## tetragonal TiPtS₄ [I4₁md]
DFT (PBEsol) results
density of states within about 0.4 eV of the Fermi level: 0.515 states/eV per atom

## monoclinic W₅Mo₇ [C2/m], substitutional Mn impurity at the W site (Mn_W) (next to 6 Mo and 2 W), substitution level 1/15
r2SCAN meta-GGA results
substitution energy: 0.47 eV

## orthorhombic ordered WSe₀.₅Te₁.₅ [Pmc2₁]
HSE06 hybrid DFT results
remark: doubtful
hole mass (harmonic mean over directions): 1.047 m_e

## trigonal LiMnIrO₆ [P312]
DFT (PBEsol) results
remark: doubtful
energy of formation: -1.20 eV per atom

## K2YSbTe4 [P2/m], Bi substituting for Te (next to 2 Sb and 1 Y), 1 in 16
HSE06 hybrid DFT results
calculated widest gap near the Fermi level: 1.295 eV
calculated gap between filled and empty levels: 0.000 eV
net spin moment of the cell: 1 μB
largest spin moment on one atom: 0.142 μB

## orthorhombic GaAlNAs(100) surface [Pmn2₁], film thickness 3.5 Å
mBEEF results
ionization potential: 5.87 eV

## NbPt, (100) film, about 9 Å thick
DFT (PBEsol) results
lattice constant a: 2.774 Å
lattice constant b: 4.995 Å
mean distance to the nearest neighbour: 2.718 Å
height between the outermost atoms: 6.935 Å

## orthorhombic Mg₃BeC₄N₈ [I222]
HSE06 hybrid DFT results
calculated band gap: 5.09 eV

## trigonal InSiS₃ [P3̄1m]
PET-OMAD-S+D3(BJ) (machine-learned potential) results
bulk modulus: 42 GPa

## hexagonal Sr₂NiCuAs₂ [P6̄m2], neutral As vacancy defect (v_As) (next to 3 Ni), 24-atom supercell, referenced to the pure elements
r2SCAN meta-GGA results
defect formation energy: 4.10 eV

## tetragonal Sr₄Cu₄SOSe₂F₄ [I4mm]
AM05 results
remark: doubtful: it includes the strain energy of another functional's geometry
energy of mixing from Sr2Cu2SSeF2 and Sr2Cu2OSeF2 in the P4mm structure: 1.389 meV/atom

## Hf₂RhZn, slab cut parallel to the (110) plane, approx. thickness 9 Å, Ir instead of the outermost Rh
optB88-vdW results
density of states within about 0.2 eV of the Fermi level: 0.774 states/eV per atom

## hexagonal Mo₂As₃ [P6̄m2]
r2SCAN meta-GGA results
volume: 17.8 Å³ per atom

## tetragonal Y₃Au₂Ga [P4/mmm]
r2SCAN meta-GGA results
density of states within about 0.2 eV of the Fermi level: 0.527 states/eV per atom

## monoclinic AuAgBiSe₃ [P2₁/m]
HSE06 hybrid DFT results
density of states within about 0.4 eV of the Fermi level: 0.337 states/eV per atom

## KNa2Cu3P2 [R-3m], neutral H interstitial, 32-atom cell, from the pure elements
HSE06 hybrid DFT results
remark: doubtful: it includes the strain energy of another functional's geometry
defect formation energy: 1.15 eV

## orthorhombic Ba₄AsBr₅ [Immm]
MACE-MPA-0+D3(BJ) (machine-learned potential) results
energy of formation: -2.17 eV per atom

## SbSeCl [P21/m], neutral Se vacancy, 24-atom cell
rVV10 results
mean outward shift of the defect site's first shell of neighbours: -0.229 Å
largest shift of a host atom: 0.447 Å

## orthorhombic Zn₃Ga₂Si₃N₈ [Cmm2], substitutional Al impurity at the Zn site (Al_Zn) (4-fold site), substitution level 1/6
r2SCAN meta-GGA results
lattice constant a: 6.189 Å
lattice constant b: 6.210 Å
lattice constant c: 8.861 Å
mean distance from the doped site to its 4 nearest neighbours: 1.891 Å
change in volume per atom: -0.725 %

## trigonal Ru₃IrCo₃ [P3m1], substitutional Fe impurity at the Co site (Fe_Co) (site 6 of 6), 5.56% Fe-doped
r2SCAN meta-GGA results
density of states within about 0.4 eV of the Fermi level: 0.955 states/eV per atom
spin polarisation near the Fermi level: -15.46 %
net spin moment of the cell: 34.35 μB
largest spin moment on one atom: 3.004 μB

## tetragonal InGaWO₆ [P4̄2₁m]
DFT (PBEsol) results
volume: 11.3 Å³ per atom

## rhombohedral Sb₂Se₂Te [R3m], substitutional Si impurity at the Te site (Si_Te), substitution level 1/7
MACE-MPA-0 (machine-learned potential) results
remark: doubtful: it includes the strain energy of another functional's geometry
substitution energy: 1.74 eV

## Mg6AuBi2 [P-62m], neutral Bi-on-Mg antisite (10-fold site), 27-atom cell, from the pure elements
rMS-RPBEl results
remark: doubtful: it includes the strain energy of another functional's geometry
defect formation energy: 1.22 eV

## orthorhombic CsFeF₄ [Pbcm], substitutional Rb impurity at the Cs site (Rb_Cs), substitution level 1/4
PBEsol+U results
remark: not the ground state
net spin moment of the cell: 20 μB
largest spin moment on one atom: 4.518 μB

## tetragonal ordered Mg₀.₅Zn₀.₅O(100) surface [P4/nmm], film thickness 6.0 Å
HISS results
electron affinity: 2.96 eV

## SrMgAg5 [I-4m2], (100) surface, 3.6 Å film
HISS results
density of states within about 0.2 eV of the Fermi level: 0.305 states/eV per atom

## HfTi2Se [Cmcm], (110) surface, 9.9 Å film
HSE06 hybrid DFT results
work function: 3.24 eV

## LaPd6Cu6 [C2/m], neutral Pd vacancy (site 1 of 3), 26-atom cell, from the pure elements
HSE06 hybrid DFT results
remark: doubtful: it includes the strain energy of another functional's geometry
defect formation energy: 1.46 eV

## monoclinic Zr₂NiCu(100) surface [P2₁/m], film thickness 9.9 Å
DFT (PBEsol) results
surface energy: 2.12 J/m²

## ilmenite FeTiO₃ [R3̄]
PBEsol+DMFT results
largest lasting moment of a d shell in the paramagnet: 3.813 μB
largest instantaneous moment of a d shell: 3.842 μB

## orthorhombic Co₅Ni₂Ga [Amm2], substitutional Cd impurity at the Ga site (Cd_Ga), substitution level 1/4
PET-OMat-S (machine-learned potential) results
substitution energy: 1.99 eV

## tetragonal KNaLaTaO₅ [P4/nmm]
r2SCAN meta-GGA results
calculated widest gap near the Fermi level: 4.127 eV
calculated gap between filled and empty levels: 4.127 eV